* Cu6ZnBi (Pmm2), -1% biaxial strain in the (010) plane: LDA near-Fermi-level density of states (DOS, window half-width ≈ 0.2 eV) 0.288 states/eV per atom
* Mg2Zn3O5 (Imm2), +0.5% biaxial strain in the (001) plane: LDA hole effective mass (harmonic mean over directions) 1.223 m₀